At the r2SCAN level, In4B4As3Sb5 in Pmm2 (+0.75% uniaxial strain along [100]) shows a length of lattice vector a of 3.997 Å, a b of 3.975 Å, a length of lattice vector c of 24.07 Å, a volumetric mass density of 5.801 g cm⁻³, an average nearest-neighbor distance ⟨d_NN⟩ of 2.397 Å and a d_min(Sb–first shell) of 2.341 Å.
At the HSE06 level, GaO6Sc3 in R-3 (under 6 GPa) shows a calculated smallest valence-to-conduction band gap at the same k-point of 6.311 eV.
At the PBE level, CuPt-type As2GaIn (biaxial ε_∥ = -0.5%, (0001) plane) shows an E(ε) − E(0) of 0.516 meV atom⁻¹ and an average in-plane stress (σ_xx + σ_yy)/2 (tensile > 0) of -0.574 GPa.
According to GFN1-xTB (tight binding), MoS2Se2W in Cm (biaxial ε_∥ = +1%, (100) plane) has a volume of 18.5 Å³/atom.
According to PBE, Cd2SeTe in P-6m2 (at 1.5 GPa) has a DOS within ~0.2 eV of E_F of 0.149 states/eV per atom and an average v_F of 3.843 10⁵ m/s.
According to MACE-MPA-0 (machine-learned potential), cubic perovskite barium ruthenate (+1.5% shear deformation between [110] and [001]) has an E(ε) − E(0) of 0.698 meV atom⁻¹ and a stress in shear of 1.116 GPa.
According to PET-MAD-S 1.6 (machine-learned potential), MoWB8 in C2/m has a volume of 8.4 Å³/atom.
According to PBEsol, SrHfBi2Sb4 in P4/mmm (at 4 GPa) has a ΔV/V of -5.566 %.
At the CHGNet 0.3.0 (machine-learned potential) level, Ga3AlSb4 in Pmm2 shows a volume of 29.8 Å³/atom.
According to r2SCAN, ZrSiSe4 in P-4m2 (at 0.5 GPa) has a calculated band-gap energy of 0.00 eV.
At the PBEsol level, CuH2N in I-4 (at 2 GPa) shows a harmonic average of the effective mass of holes over crystal directions of 2.398 mₑ.
At the PBEsol level, rutile magnesium fluoride (uniaxial strain ∥ [100]: -4.5%) shows an E(ε) − E(0) of 5.315 meV atom⁻¹ and an applied uniaxial stress (σ > 0 for tension) of -3.164 GPa.
According to PBEsol, Li4PbRh2Zn in R3m has a volume of 14.4 Å³/atom.
At the MACE-MPA-0 (machine-learned potential) level, Cd3MgO8Zn4 in Pm shows a lowest zone-center optical phonon frequency (negative if imaginary) of 43.11 cm-1.
According to vdW-DF2, In4PSb3 in P3m1 has a DOS within ~0.2 eV of E_F of 0.092 states/eV per atom.
At the r2SCAN level, Cr4MnO7 in Cc shows a largest local magnetic moment (spin contribution) of 4.370 μB.
According to PBE, SiGe in P2/c (+3% biaxial strain in the (001) plane) has a length of lattice vector a of 2.855 Å, a b of 7.333 Å, a length of lattice vector c of 3.745 Å, a volumetric mass density of 4.613 g cm⁻³, an average nearest-neighbor distance ⟨d_NN⟩ of 2.549 Å and a d_min(Si–first shell) of 2.475 Å.
According to MACE-MPA-0 (machine-learned potential), MnTiV in Imma has a lowest zone-center optical phonon frequency (negative if imaginary) of 136.5 cm-1.
According to PBEsol, AlH3 in R-3c (-2.4% biaxial strain in the (0001) plane, other dimensions held) (remark: doubtful) has a harmonic average of the effective mass of holes over crystal directions of 1.194 mₑ.
According to HSE06@PBE, GaInS6Y2 in P-6m2 (under 16 GPa) has a calculated band-gap energy of 1.69 eV.
According to rSCAN, barium peroxide in Fm-3m has a DOS within ~0.2 eV of E_F of 2.939 states/eV per atom and an average v_F of 1.190 10⁵ m/s.
At the PBEsol level, C54 TiSi2 in Fddd (-1% biaxial strain in the (001) plane) shows a DOS within ~0.2 eV of E_F of 0.371 states/eV per atom.
According to r2SCAN+SOC, BaHfO6SnSr in Pmmm has a volume of 14.0 Å³/atom.
At the r2SCAN level, Ba2HgO4Zn in P4/mmm (remark: doubtful: it includes the strain energy of another functional's geometry) shows an E_f of -1.98 eV per atom.